Calculated properties

[TASK on r2SCAN+rVV10 geometries] (001)-oriented polar orthorhombic HfO2 (space group Pca2_1) between short-circuited titanium-terminated TiN(111) electrodes, 8 cation planes thick, rock-salt TiN strained to fit the film, abrupt single-domain model, polarization counted from cubic fluorite, with 1/2 O added for each outermost cation at its top interface, polarized toward the top interface (remark: the same calculation in HSE06 missed its lab check): electron barrier (interface that the polarization points away from) = 1.45 eV, electron barrier (interface that the polarization points toward) = 1.14 eV, hole barrier (interface that the polarization points away from) = 4.38 eV, hole barrier (interface that the polarization points toward) = 4.69 eV
[PBEsol with a finer k-mesh on r2SCAN+rVV10 geometries] a shorted capacitor of polar (Pca21) Hf0.5Zr0.5O2 (111) between Ru(0001) electrodes, 6 cation planes thick, ordered alloy, hcp Ru strained to fit the film, abrupt single-domain model, polarization counted from cubic fluorite, with Mo in place of all the outermost cations and 1 O added for each outermost cation at its top interface, polarized away from the top interface (remark: the same calculation in HSE06 missed its lab check): electron barrier (interface that the polarization points away from) = 2.18 eV, electron barrier (interface that the polarization points toward) = 1.82 eV, hole barrier (interface that the polarization points away from) = 1.86 eV, hole barrier (interface that the polarization points toward) = 2.22 eV
[PBEsol with a finer k-mesh on r2SCAN+rVV10 geometries] tetragonal (P4mm) BaTiO3(001) sandwiched between short-circuited Fe(001) electrodes, 16 cation planes thick, ending in TiO2 below and BaO above, bcc Fe strained to fit the film, abrupt single-domain model, polarized away from the top interface (remark: the same calculation in HSE06 missed its lab check; carriers spilled into the film in r2SCAN+rVV10, so barriers and fields reflect a pinned band edge, not the interface): electron barrier (interface that the polarization points away from) = -0.08 eV, electron barrier (interface that the polarization points toward) = -0.09 eV, hole barrier (interface that the polarization points away from) = 1.91 eV, hole barrier (interface that the polarization points toward) = 1.92 eV
[TASK on r2SCAN+rVV10 geometries] (0001)-oriented wurtzite Al0.67Sc0.33N between shorted (111)-oriented platinum electrodes, 8 cation planes thick, ordered alloy (minority cations in zigzag chains), epitaxially strained fcc Pt, ideally abrupt interfaces, single polar domain, Al as the top electrode's first atomic plane, P up, toward the top interface (remark: the same calculation in HSE06 missed its lab check; an electrode reconstructed): electron barrier (interface that the polarization points away from) = 2.25 eV, electron barrier (interface that the polarization points toward) = 1.77 eV, hole barrier (interface that the polarization points away from) = 1.60 eV, hole barrier (interface that the polarization points toward) = 2.07 eV
[spin-polarized r2SCAN+rVV10 on geometries relaxed without spin] (001)-oriented polar orthorhombic Hf0.5Zr0.5O2 (space group Pca2_1) between short-circuited tantalum-terminated TaN(111) electrodes, cation-ordered alloy, 8 cation planes thick, rocksalt TaN coherently strained to the film, sharp interfaces, no domain walls, P with respect to cubic fluorite, nitrogen excess of 1/2 per outermost cation at the upper interface, P toward that interface (remark: the same calculation in HSE06 missed its lab check; an electrode reconstructed; the film became distorted at an interface): electron barrier (interface that the polarization points away from) = 1.04 eV, electron barrier (interface that the polarization points toward) = 0.99 eV, hole barrier (interface that the polarization points away from) = 3.55 eV, hole barrier (interface that the polarization points toward) = 3.60 eV
[HSE06 band edges on the r2SCAN+rVV10 line-up] tetragonal (P4mm) KNbO3(001) sandwiched between short-circuited Rh(001) electrodes, 16 cation layers, NbO2-terminated bottom and KO-terminated top, fcc Rh strained to match the film, abrupt interfaces, single domain, polarization up after spontaneous reversal from down (remark: this method missed its lab check; a band edge is near the Fermi level in r2SCAN+rVV10, so carriers may spill into the film): electron barrier (interface that the polarization points away from) = 0.43 eV, electron barrier (interface that the polarization points toward) = 0.34 eV, hole barrier (interface that the polarization points away from) = 2.48 eV, hole barrier (interface that the polarization points toward) = 2.57 eV
[spin-polarized r2SCAN+rVV10 on geometries relaxed without spin] a shorted capacitor of wurtzite Al0.86Sc0.14N (0001) between N-ended MoN(0001) electrodes, 8 cation planes thick, ordered alloy with zigzag chains of the rarer cation, NiAs-type MoN strained to fit the film, abrupt single-domain model (remark: the same calculation in HSE06 missed its lab check; an electrode reconstructed; sensitive to spin): electron barrier (interface that the polarization points away from) = 2.54 eV, electron barrier (interface that the polarization points toward) = 3.46 eV, hole barrier (interface that the polarization points away from) = 1.38 eV, hole barrier (interface that the polarization points toward) = 0.46 eV
[HSE06 band edges on the r2SCAN+rVV10 line-up] a shorted capacitor of wurtzite ZnO (0001) between Ta-ended TaC(111) electrodes, 8 cation planes thick, rock-salt TaC strained to fit the film, single domain (remark: this method missed its lab check; an interface reacted; sensitive to the k-mesh; carriers spilled into the film in r2SCAN+rVV10, so barriers and fields reflect a pinned band edge, not the interface): electron barrier (interface that the polarization points away from) = -0.60 eV, electron barrier (interface that the polarization points toward) = 0.46 eV, hole barrier (interface that the polarization points away from) = 3.15 eV, hole barrier (interface that the polarization points toward) = 2.09 eV